First-principles data

TaWMo2Se8 (tantalum tungsten molybdenum selenide) (No. 156), neutral lithium interstitial, calculated in a cell of 36 atoms by PBE+D3(BJ) => electronic DOS in a window of about ±0.4 eV centered on the Fermi energy 0.321 states/eV per atom
CoPt2NiSi4 (cobalt platinum nickel silicide) (No. 6) by r²SCAN => electronic DOS in a window of about ±0.4 eV centered on the Fermi energy 0.248 states/eV per atom